DFT (LDA) predicts that CaNi3CuB (space group #191) has an electronic DOS in a window of about ±0.4 eV centered on the Fermi energy of 0.372 states/eV per atom.
OFR2 gives MnNiZn6 (space group #139) (12 GPa) an electronic DOS in a window of about ±0.4 eV centered on the Fermi energy of 0.342 states/eV per atom and a largest single-site spin moment (m_max) of 2.474 μ_B.
DFT-r2SCAN predicts that VSn4 (space group I-42m) (+2% uniaxial strain along [100], other dimensions held) has an electronic DOS in a window of about ±0.4 eV centered on the Fermi energy of 0.401 states/eV per atom.
SOGGA gives Hf3Nb4N7 (space group #12) an electronic DOS in a window of about ±0.4 eV centered on the Fermi energy of 0.289 states/eV per atom.
DFT-HSE06 predicts that CdSnAs2 (cadmium tin diarsenide) (space group #38) has an electronic DOS in a window of about ±0.4 eV centered on the Fermi energy of 0.100 states/eV per atom.
DFT-r2SCAN predicts that YNiIn (space group #62) has an electronic DOS in a window of about ±0.4 eV centered on the Fermi energy of 0.596 states/eV per atom and a relative energy vs. the P-62m polymorph of 18.95 meV atom⁻¹.
DFT-PBEsol predicts that NiAg (space group #51) (FM spin arrangement) has an electronic DOS in a window of about ±0.4 eV centered on the Fermi energy of 1.518 states/eV per atom, a spin polarization ratio near the Fermi energy of -29.92 % and a largest single-site spin moment (m_max) of 0.285 μ_B.
Measurements on Cr2As (Cu2Sb type, P4/nmm) find an ordered moment of 1.34 μB (for Cr, site M(II)). LDA+U+SOC gives Cr2As (space group #225) (remark: not the ground state) an electronic DOS in a window of about ±0.4 eV centered on the Fermi energy of 0.603 states/eV per atom, a largest single-site spin moment (m_max) of 3.374 μ_B and a magnitude of the largest atomic orbital magnetic moment of 0.012 μ_B.
TM gives TiZnCu (space group #191) an electronic DOS in a window of about ±0.4 eV centered on the Fermi energy of 0.554 states/eV per atom.
r2SCAN+SOC predicts that YScZnIn (space group #216) has an electronic DOS in a window of about ±0.4 eV centered on the Fermi energy of 0.616 states/eV per atom.
DFT-PBEsol predicts that ScTi2Cr3 (space group #123) (biaxially strained by +3.6% in the (001) plane) (remark: doubtful) has an electronic DOS in a window of about ±0.4 eV centered on the Fermi energy of 1.259 states/eV per atom, a largest single-site spin moment (m_max) of 2.615 μ_B, an E_strained − E_unstrained of 24.30 meV atom⁻¹ and a direction-averaged in-plane stress σip (positive for tension) of 7.334 GPa.
rev-vdW-DF2 gives Sb3AsBi12 (space group #160) (remark: doubtful) an electronic DOS in a window of about ±0.4 eV centered on the Fermi energy of 0.231 states/eV per atom.
DFT-r2SCAN gives ZrTiN2 (space group #156) an electronic DOS in a window of about ±0.4 eV centered on the Fermi energy of 0.362 states/eV per atom.
optB88-vdW gives V2RuIrRh8 (space group C2/m) (+3.6% shear strain between [100] and [010]) an electronic DOS in a window of about ±0.4 eV centered on the Fermi energy of 0.951 states/eV per atom.
TM predicts that Ba3ScSn2O9 (space group #164) has an electronic DOS in a window of about ±0.4 eV centered on the Fermi energy of 0.618 states/eV per atom.
DFT-HSE06 predicts that In3Al3PSb5 (space group Pmm2) has an electronic DOS in a window of about ±0.4 eV centered on the Fermi energy of 0.327 states/eV per atom.
HSE12s gives HfZrPt12In2 (space group #139) (+4.5% (110) biaxial strain, out-of-plane dimension fixed) an electronic DOS in a window of about ±0.4 eV centered on the Fermi energy of 0.406 states/eV per atom, an E_strained − E_unstrained of 84.29 meV atom⁻¹ and a direction-averaged in-plane stress σip (positive for tension) of 16.50 GPa.
DFT-r2SCAN predicts that TiRh4ZnCdAl (space group #99) (+3% [001] uniaxial strain, lateral dimensions fixed) has an electronic DOS in a window of about ±0.4 eV centered on the Fermi energy of 0.292 states/eV per atom, an E_strained − E_unstrained of 9.971 meV atom⁻¹ and a stress along the uniaxial loading direction (positive for tension) of 7.650 GPa.
HSE03 gives Ru3CoCu6Al2 (space group #8) an electronic DOS in a window of about ±0.4 eV centered on the Fermi energy of 0.382 states/eV per atom, a spin polarization ratio near the Fermi energy of -15.46 % and a largest single-site spin moment (m_max) of 2.229 μ_B.
DFT (LDA) predicts that Mo3RuIrPt (space group #38) (uniaxial strain ε = +1.2% along [001]) has an electronic DOS in a window of about ±0.4 eV centered on the Fermi energy of 0.803 states/eV per atom.
optB88-vdW gives NbW3S7Se (space group #156) (+1.5% (0001) biaxial strain, out-of-plane dimension fixed) an electronic DOS in a window of about ±0.4 eV centered on the Fermi energy of 0.211 states/eV per atom.
DFT-PBEsol gives CsPrCdSe3 (space group #63) (biaxially strained by -1% in the (001) plane) an electronic DOS in a window of about ±0.4 eV centered on the Fermi energy of 0.938 states/eV per atom, a spin polarization ratio near the Fermi energy of 99.99 %, a largest single-site spin moment (m_max) of 2.032 μ_B and a direction-averaged in-plane stress σip (positive for tension) of -0.543 GPa.
DFT-r2SCAN predicts that Ga4B3N6Sb (space group R3m) has an electronic DOS in a window of about ±0.4 eV centered on the Fermi energy of 0.085 states/eV per atom.
DFT-r2SCAN gives CaGaAl (space group #194) (remark: doubtful: it relaxed to a cell whose proportions differ from the given one's by over 8%) an electronic DOS in a window of about ±0.4 eV centered on the Fermi energy of 0.404 states/eV per atom.
DFT-r2SCAN predicts that Mo2WSi3C6 (space group P3m1) has an electronic DOS in a window of about ±0.4 eV centered on the Fermi energy of 0.389 states/eV per atom.
HSE12 predicts that Cu2GeSe3 (space group Cm) has an electronic DOS in a window of about ±0.4 eV centered on the Fermi energy of 0.189 states/eV per atom.
PBEsol+SOC gives NpNi2Si2 (space group #139) an electronic DOS in a window of about ±0.4 eV centered on the Fermi energy of 1.484 states/eV per atom, a largest single-site spin moment (m_max) of 2.951 μ_B and a magnitude of the largest atomic orbital magnetic moment of 2.945 μ_B.
optB88-vdW gives GeHf6C6Sn (space group #160) an electronic DOS in a window of about ±0.4 eV centered on the Fermi energy of 0.222 states/eV per atom.
DFT-r2SCAN predicts that Pt2Ni2AgRu3 (space group #25) has an electronic DOS in a window of about ±0.4 eV centered on the Fermi energy of 1.152 states/eV per atom and an E − E(I4mm ordering) of -91.13 meV atom⁻¹.
AM05 gives MgMnCoPt (space group P-42m) an electronic DOS in a window of about ±0.4 eV centered on the Fermi energy of 0.969 states/eV per atom, a spin polarization ratio near the Fermi energy of -8.99 % and a largest single-site spin moment (m_max) of 3.235 μ_B.
DFT (LDA) predicts that HfZrTi6N8 (space group Fmmm) (+4.5% shear strain between [100] and [010]) has an electronic DOS in a window of about ±0.4 eV centered on the Fermi energy of 0.402 states/eV per atom.
r2SCAN-L predicts that Sn4S4SeTe3 (space group #156) (+2% (0001) biaxial strain, out-of-plane dimension fixed) has an electronic DOS in a window of about ±0.4 eV centered on the Fermi energy of 0.232 states/eV per atom.